Relaxed structures from a DFT study of Nb on W's site at the 1/2⟨111⟩ edge dislocation in W (Im-3m)

They can include metastable forms and reference structures, such as a clean host or a free molecule. Learned potentials proposed many of the starting structures, and made any amorphous part.

The defect in the dipole's cell (NbW608), relaxed in PBEsol with the first 428 atoms held:
609
Lattice="39.8148 0 0 0.4843 31.2347 -2.5757 0 0 7.7272" pbc="T T T"
W 0.711 15.689 -1.291
W 3.355 15.82 -1.294
W 6.01 15.929 -1.294
W 14.012 15.882 -1.284
W 8.679 15.984 -1.291
W 11.351 15.967 -1.287
W 27.293 19.743 -1.307
W 29.903 19.706 -1.28
W 32.508 19.807 -1.268
W 24.691 19.888 -1.308
W 22.074 20.048 -1.298
W 35.114 19.969 -1.275
W 37.748 20.111 -1.284
W 0.592 20.234 -1.29
W 19.429 20.182 -1.291
W 3.272 20.339 -1.292
W 16.762 20.297 -1.286
W 5.967 20.417 -1.292
W 11.377 20.444 -1.288
W 14.076 20.389 -1.286
W 8.672 20.455 -1.29
W 28.317 24.322 -1.302
W 25.301 24.433 -1.316
W 34.634 24.493 -1.264
W 22.467 24.559 -1.307
W 37.432 24.606 -1.277
W 0.388 24.712 -1.285
W 19.688 24.675 -1.297
W 3.152 24.807 -1.289
W 16.925 24.777 -1.291
W 5.909 24.88 -1.291
W 8.663 24.918 -1.29
W 11.415 24.911 -1.289
W 14.168 24.861 -1.289
W 28.538 28.661 -1.29
W 31.413 28.692 -1.287
W 25.661 28.755 -1.287
W 34.294 28.822 -1.287
W 22.781 28.905 -1.29
W 19.92 29.047 -1.291
W 37.164 28.962 -1.287
W 40.011 29.091 -1.287
W 3.028 29.21 -1.289
W 17.08 29.177 -1.29
W 5.849 29.31 -1.29
W 14.257 29.289 -1.29
W 8.653 29.368 -1.291
W 11.45 29.361 -1.29
W 31.744 24.36 -1.244
W 5.374 9.097 -0.057
W 7.901 9.272 -0.063
W 26.541 22.045 -0.076
W 0.574 0.068 -0.001
W 17.627 0.074 -0.002
W 3.426 0.197 -0.001
W 14.772 0.211 -0.003
W 6.273 0.311 -0.003
W 11.928 0.324 0
W 9.102 0.365 -0.002
W 34.573 4.195 0
W 37.372 4.295 -0.003
W 0.37 4.408 -0.006
W 3.21 4.536 -0.01
W 6.105 4.687 -0.01
W 12.079 4.715 -0.001
W 9.093 4.819 0
W 37.193 8.722 -0.002
W 39.901 8.827 -0.008
W 2.76 8.949 -0.023
W 10.375 9.293 0.041
W 37.052 13.234 0.002
W 39.701 13.363 0
W 2.523 13.502 -0.004
W 5.157 13.643 -0.005
W 7.801 13.742 -0.004
W 13.098 13.666 0.002
W 10.452 13.753 0
W 31.679 17.526 0.002
W 34.318 17.644 0.003
W 36.952 17.787 0.001
W 18.472 17.949 0.001
W 39.592 17.923 -0.003
W 2.43 18.047 -0.005
W 5.097 18.148 -0.005
W 15.82 18.071 0.002
W 7.779 18.21 -0.003
W 10.468 18.217 0
W 13.151 18.166 0.002
W 29.042 21.943 -0.008
W 23.981 22.227 -0.038
W 34.084 22.199 0.041
W 36.724 22.337 0.015
W 21.334 22.366 -0.014
W 18.644 22.481 -0.005
W 39.41 22.452 0.003
W 2.308 22.552 -0.002
W 5.031 22.632 -0.004
W 15.933 22.578 -0.001
W 7.758 22.681 -0.003
W 10.486 22.687 -0.001
W 13.212 22.651 0
W 27.516 26.477 0.012
W 30.499 26.459 -0.01
W 24.566 26.638 -0.007
W 33.462 26.607 0.008
W 21.699 26.785 -0.009
W 36.336 26.751 0.008
W 18.875 26.91 -0.005
W 39.164 26.873 0.003
W 2.158 26.983 0
W 16.072 27.02 -0.002
W 4.952 27.076 -0.002
W 7.733 27.134 -0.003
W 10.508 27.145 -0.002
W 13.285 27.104 -0.001
W 33.269 30.965 0
W 36.119 31.087 -0.002
W 38.972 31.217 -0.001
W 12.895 9.13 0.063
W 31.534 22.019 0.076
W 7.845 6.914 1.249
W 33.685 1.962 1.288
W 36.509 2.071 1.286
W 39.346 2.193 1.285
W 2.385 2.325 1.284
W 13.895 2.44 1.286
W 5.261 2.468 1.286
W 8.141 2.579 1.282
W 11.014 2.568 1.288
W 36.365 6.465 1.286
W 39.13 6.564 1.281
W 2.091 6.674 1.271
W 4.908 6.789 1.259
W 11.331 6.902 1.325
W 36.219 10.936 1.29
W 38.894 11.047 1.287
W 1.731 11.175 1.279
W 4.355 11.326 1.27
W 6.958 11.479 1.267
W 9.565 11.543 1.288
W 12.173 11.461 1.306
W 33.473 15.345 1.292
W 36.124 15.464 1.291
W 38.766 15.598 1.287
W 1.592 15.734 1.284
W 14.896 15.844 1.292
W 4.239 15.86 1.281
W 12.24 15.945 1.29
W 6.899 15.955 1.283
W 9.57 15.986 1.287
W 28.16 19.714 1.275
W 30.771 19.728 1.302
W 25.556 19.831 1.266
W 33.374 19.86 1.307
W 22.949 19.998 1.275
W 35.988 20.02 1.298
W 20.313 20.139 1.283
W 38.631 20.154 1.289
W 1.483 20.271 1.284
W 17.653 20.261 1.288
W 4.169 20.369 1.283
W 6.868 20.435 1.285
W 12.278 20.431 1.289
W 14.973 20.361 1.29
W 9.574 20.457 1.287
W 29.625 24.324 1.299
W 26.275 24.381 1.25
W 32.724 24.407 1.321
W 23.402 24.52 1.266
W 35.573 24.531 1.308
W 20.612 24.637 1.277
W 38.357 24.643 1.295
W 1.309 24.746 1.289
W 17.845 24.745 1.283
W 4.072 24.835 1.286
W 15.086 24.836 1.286
W 6.828 24.898 1.285
W 9.58 24.921 1.286
W 12.332 24.899 1.287
W 26.622 28.713 1.289
W 29.496 28.659 1.29
W 32.372 28.73 1.287
W 23.739 28.855 1.287
W 35.253 28.87 1.289
W 20.871 29.001 1.285
W 38.115 29.006 1.289
W 1.141 29.131 1.288
W 18.025 29.135 1.285
W 3.97 29.246 1.286
W 6.786 29.336 1.285
W 12.383 29.343 1.285
W 15.196 29.255 1.286
W 9.586 29.374 1.285
W 3.644 8.994 2.544
W 6.228 9.16 2.504
W 8.746 9.3 2.54
W 27.375 21.99 2.507
W 24.843 22.174 2.525
W 1.525 0.112 2.575
W 4.377 0.238 2.574
W 15.724 0.166 2.573
W 7.218 0.338 2.571
W 12.874 0.291 2.574
W 10.042 0.362 2.574
W 35.505 4.226 2.575
W 38.308 4.331 2.572
W 1.313 4.449 2.568
W 4.167 4.583 2.566
W 7.089 4.737 2.574
W 13.058 4.661 2.581
W 10.076 4.81 2.566
W 38.098 8.755 2.572
W 0.982 8.865 2.564
W 11.222 9.255 2.642
W 35.28 13.158 2.579
W 37.936 13.276 2.577
W 0.766 13.408 2.574
W 3.401 13.55 2.571
W 13.976 13.623 2.578
W 6.037 13.683 2.571
W 11.336 13.732 2.577
W 8.685 13.758 2.573
W 32.56 17.559 2.578
W 35.196 17.692 2.578
W 37.831 17.834 2.575
W 0.66 17.966 2.572
W 16.705 18.033 2.577
W 3.317 18.084 2.57
W 14.043 18.138 2.578
W 5.99 18.174 2.571
W 8.675 18.219 2.573
W 11.364 18.205 2.576
W 29.852 21.943 2.608
W 32.369 22.081 2.645
W 34.953 22.248 2.605
W 22.222 22.323 2.556
W 19.544 22.444 2.569
W 37.614 22.377 2.585
W 0.498 22.487 2.577
W 16.838 22.548 2.574
W 3.215 22.581 2.572
W 14.12 22.63 2.576
W 5.939 22.653 2.572
W 8.667 22.688 2.573
W 11.395 22.68 2.575
W 28.518 26.434 2.583
W 31.505 26.505 2.575
W 25.536 26.583 2.568
W 22.649 26.739 2.566
W 34.427 26.659 2.583
W 37.282 26.793 2.581
W 19.814 26.871 2.57
W 40.102 26.911 2.577
W 3.09 27.016 2.574
W 17.005 26.986 2.572
W 5.88 27.1 2.573
W 8.658 27.144 2.573
W 11.433 27.137 2.574
W 14.212 27.08 2.574
W 31.377 30.904 2.578
W 34.218 31.004 2.575
W 37.07 31.13 2.574
W 3.022 6.712 3.841
W 5.87 6.835 3.829
W 5.223 11.382 3.842
W 7.826 11.514 3.846
W 26.424 19.783 3.842
W 23.821 19.945 3.847
W 27.263 24.342 3.824
W 24.346 24.479 3.839
W 21.538 24.598 3.849
W 34.625 1.996 3.863
W 37.454 2.111 3.861
W 0.48 2.236 3.86
W 3.342 2.372 3.86
W 14.856 2.39 3.862
W 6.223 2.512 3.862
W 11.973 2.532 3.86
W 9.099 2.584 3.859
W 37.286 6.497 3.86
W 0.238 6.599 3.854
W 8.96 6.919 3.85
W 12.319 6.864 3.899
W 37.113 10.971 3.865
W 39.78 11.088 3.86
W 2.609 11.222 3.852
W 13.041 11.413 3.883
W 10.437 11.53 3.874
W 34.358 15.382 3.868
W 37.005 15.508 3.865
W 39.646 15.643 3.862
W 2.473 15.778 3.858
W 15.778 15.802 3.867
W 5.124 15.897 3.857
W 13.127 15.916 3.867
W 7.788 15.974 3.86
W 10.46 15.981 3.864
W 29.031 19.7 3.86
W 31.639 19.763 3.882
W 34.242 19.916 3.879
W 21.195 20.095 3.856
W 36.866 20.067 3.87
W 18.542 20.222 3.863
W 39.518 20.195 3.863
W 2.377 20.306 3.859
W 15.868 20.331 3.865
W 5.068 20.395 3.859
W 7.77 20.447 3.861
W 13.178 20.412 3.865
W 10.476 20.453 3.863
W 30.748 24.329 3.899
W 33.686 24.453 3.89
W 36.505 24.568 3.879
W 18.767 24.71 3.857
W 39.28 24.678 3.868
W 2.231 24.778 3.863
W 16.005 24.808 3.861
W 4.99 24.859 3.861
W 7.746 24.911 3.861
W 10.498 24.919 3.862
W 13.25 24.882 3.862
W 27.58 28.676 3.862
W 30.454 28.664 3.868
W 24.7 28.804 3.863
W 33.333 28.774 3.864
W 36.209 28.917 3.865
W 21.824 28.954 3.861
W 39.063 29.049 3.864
W 18.971 29.092 3.86
W 2.086 29.171 3.863
W 16.137 29.217 3.861
W 4.91 29.28 3.861
W 13.319 29.319 3.861
W 7.72 29.356 3.861
W 10.518 29.371 3.861
W 16.676 0.12 5.149
W 5.325 0.277 5.149
W 13.822 0.253 5.149
W 8.161 0.356 5.148
W 36.438 4.259 5.149
W 39.246 4.369 5.146
W 2.259 4.491 5.142
W 5.133 4.634 5.141
W 11.078 4.768 5.137
W 39.001 8.79 5.146
W 1.873 8.905 5.135
W 4.513 9.043 5.108
W 7.064 9.223 5.073
W 1.645 13.455 5.149
W 4.278 13.598 5.146
W 6.918 13.717 5.147
W 38.711 17.879 5.149
W 1.544 18.008 5.147
W 4.206 18.118 5.146
W 6.884 18.195 5.147
W 28.222 21.951 5.107
W 25.703 22.115 5.086
W 23.107 22.277 5.124
W 20.442 22.406 5.141
W 17.742 22.515 5.148
W 4.122 22.608 5.147
W 6.848 22.669 5.148
W 29.501 26.424 5.149
W 23.604 26.691 5.143
W 20.755 26.829 5.144
W 17.939 26.949 5.147
W 6.806 27.119 5.148
W 9.583 27.148 5.149
W 15.141 27.052 5.149
W 39.438 0.025 5.15
W 2.475 0.155 5.151
W 10.984 0.347 5.151
W 14.028 4.606 5.156
W 8.095 4.783 5.159
W 36.287 8.69 5.151
W 12.057 9.2 5.225
W 9.556 9.3 5.156
W 36.167 13.195 5.154
W 38.819 13.319 5.152
W 12.218 13.703 5.154
W 9.568 13.762 5.15
W 33.439 17.599 5.154
W 36.074 17.739 5.153
W 17.589 17.992 5.153
W 14.932 18.106 5.154
W 9.572 18.221 5.15
W 12.259 18.189 5.153
W 30.696 21.97 5.212
W 33.223 22.145 5.207
W 35.836 22.293 5.172
W 38.511 22.415 5.157
W 1.403 22.52 5.151
W 15.027 22.606 5.151
W 9.577 22.69 5.15
W 12.304 22.668 5.151
W 26.515 26.529 5.15
W 32.489 26.555 5.159
W 35.384 26.706 5.16
W 38.225 26.834 5.155
W 1.223 26.947 5.152
W 4.022 27.047 5.15
W 12.358 27.123 5.15
W 32.322 30.931 5.152
W 35.168 31.045 5.15
W 38.021 31.173 5.15
W 35.567 2.032 6.438
W 38.399 2.151 6.436
W 1.431 2.28 6.436
W 4.301 2.42 6.437
W 12.933 2.49 6.436
W 7.182 2.55 6.436
W 10.057 2.582 6.439
W 35.444 6.435 6.438
W 38.208 6.53 6.435
W 1.163 6.636 6.426
W 3.961 6.749 6.413
W 6.849 6.882 6.393
W 35.324 10.903 6.442
W 38.005 11.008 6.439
W 0.849 11.131 6.433
W 3.483 11.273 6.424
W 6.089 11.435 6.417
W 8.694 11.537 6.429
W 35.241 15.422 6.443
W 37.886 15.553 6.44
W 13.293 6.811 6.466
W 10.273 6.922 6.451
W 11.304 11.501 6.455
W 19.298 15.623 -1.289
W 16.659 15.758 -1.285
W 26.238 4.12 0.001
W 29.014 4.094 0
W 31.79 4.123 0.001
W 23.452 4.189 -0.001
W 20.653 4.291 0
W 17.838 4.414 0.005
W 14.99 4.553 0.006
W 23.563 8.638 -0.011
W 26.296 8.575 -0.01
W 29.022 8.553 -0.004
W 31.748 8.574 0.001
W 34.474 8.634 0.001
W 20.85 8.728 0.004
W 18.153 8.838 0.009
W 15.489 8.967 0.026
W 29.025 13.023 0
W 31.713 13.048 0.002
W 23.662 13.141 -0.006
W 26.338 13.055 -0.002
W 34.39 13.124 0.003
W 21.005 13.256 -0.005
W 18.363 13.385 -0.001
W 15.731 13.528 0.002
W 26.379 17.541 -0.004
W 29.029 17.482 -0.001
W 23.743 17.668 -0.005
W 21.111 17.814 -0.002
W 27.611 30.896 -0.001
W 30.435 30.886 0.001
W 24.773 30.991 0
W 21.919 31.123 0
W 25.276 1.924 1.288
W 28.078 1.871 1.288
W 30.876 1.886 1.288
W 22.457 2.025 1.288
W 19.622 2.151 1.289
W 16.77 2.289 1.288
W 28.101 6.323 1.286
W 30.851 6.332 1.288
W 22.586 6.43 1.287
W 25.351 6.35 1.281
W 33.606 6.383 1.288
W 19.825 6.531 1.292
W 17.057 6.646 1.301
W 14.248 6.764 1.31
W 25.421 10.842 1.279
W 28.122 10.791 1.285
W 30.827 10.796 1.288
W 33.529 10.848 1.29
W 22.724 10.919 1.283
W 20.051 11.025 1.287
W 17.401 11.149 1.294
W 14.775 11.3 1.302
W 25.469 15.329 1.283
W 28.136 15.263 1.286
W 30.809 15.27 1.289
W 22.818 15.444 1.282
W 20.177 15.578 1.286
W 17.539 15.714 1.29
W 18.579 0.027 2.574
W 27.166 4.103 2.577
W 29.939 4.098 2.576
W 32.716 4.143 2.576
W 24.384 4.16 2.575
W 21.588 4.255 2.576
W 18.78 4.372 2.579
W 15.945 4.505 2.583
Nb 24.477 8.612 2.573
W 27.214 8.563 2.574
W 29.928 8.555 2.575
W 32.658 8.59 2.577
W 21.745 8.696 2.577
W 35.381 8.661 2.577
W 19.053 8.8 2.582
W 16.374 8.921 2.594
W 13.753 9.07 2.625
W 27.234 13.041 2.574
W 29.922 13.025 2.577
W 24.553 13.109 2.572
W 32.607 13.069 2.578
W 21.889 13.215 2.571
W 19.243 13.34 2.574
W 16.607 13.479 2.577
W 27.261 17.512 2.572
W 29.912 17.485 2.576
W 24.62 17.621 2.571
W 21.988 17.766 2.573
W 19.353 17.905 2.576
W 28.553 30.88 2.576
W 25.721 30.952 2.575
W 22.871 31.077 2.577
W 20.015 31.215 2.575
W 26.212 1.899 3.865
W 29.011 1.868 3.864
W 31.81 1.906 3.864
W 23.399 1.988 3.864
W 20.569 2.108 3.865
W 17.723 2.242 3.864
W 26.269 6.339 3.865
W 29.019 6.319 3.864
W 31.769 6.345 3.864
W 23.505 6.397 3.871
W 34.525 6.407 3.863
W 20.747 6.497 3.868
W 17.983 6.606 3.873
W 15.192 6.724 3.884
W 26.322 10.818 3.863
W 29.025 10.789 3.863
W 31.729 10.808 3.864
W 23.62 10.894 3.866
W 34.427 10.874 3.866
W 20.941 10.985 3.863
W 18.282 11.105 3.867
W 15.648 11.246 3.875
W 26.357 15.3 3.859
W 29.027 15.258 3.863
W 31.698 15.289 3.867
W 23.7 15.402 3.858
W 21.057 15.531 3.86
W 18.418 15.668 3.864
W 28.115 8.556 5.149
W 25.447 13.081 5.149
W 22.777 13.172 5.146
W 20.124 13.296 5.148
W 28.144 17.491 5.149
W 25.499 17.579 5.147
W 22.866 17.717 5.147
W 25.313 4.136 5.152
W 28.09 4.094 5.153
W 30.864 4.107 5.152
W 22.523 4.224 5.151
W 33.644 4.167 5.151
W 19.718 4.332 5.154
W 16.895 4.459 5.158
W 25.39 8.592 5.158
W 30.84 8.562 5.151
W 33.565 8.611 5.153
W 22.66 8.665 5.159
W 19.949 8.763 5.158
W 17.262 8.878 5.164
W 14.616 9.017 5.188
W 28.13 13.03 5.152
W 30.818 13.034 5.153
W 33.5 13.094 5.154
W 17.485 13.431 5.151
W 14.854 13.576 5.154
W 30.796 17.501 5.153
W 20.232 17.861 5.151
W 26.667 30.919 5.15
W 29.494 30.876 5.152
W 23.823 31.032 5.152
W 20.967 31.169 5.151
W 27.146 1.881 6.44
W 29.943 1.874 6.441
W 32.747 1.932 6.44
W 24.338 1.955 6.44
W 21.514 2.065 6.44
W 18.674 2.196 6.44
W 15.813 2.339 6.439
W 27.186 6.329 6.437
W 29.935 6.324 6.439
W 24.428 6.379 6.439
W 32.687 6.362 6.44
W 21.666 6.463 6.443
W 18.905 6.569 6.447
W 27.223 10.802 6.436
W 29.926 10.789 6.439
W 32.629 10.826 6.441
W 21.831 10.95 6.438
W 24.52 10.858 6.436
W 19.166 11.063 6.441
W 16.522 11.196 6.448
W 27.246 15.279 6.436
W 29.918 15.26 6.441
W 32.586 15.314 6.443
W 24.584 15.362 6.434
W 21.937 15.487 6.435
W 16.127 6.685 6.456
W 13.906 11.357 6.457
